Simulation summary

With r2SCAN on HSE06 geometries, we obtain for Cr replacing B in c-BN (charge 0, spin 3/2, about C2v symmetry, nucleus: N with 3 B at 1.53 Å and 1 Cr at 1.82 Å, 1.82 Å from the atom with the most spin, mean of 2 alike) a ¹⁴N NQCC of -1.04 MHz and a ∫(ρ↑ − ρ↓) dV over the atom's Voronoi cell of 0.014 electrons.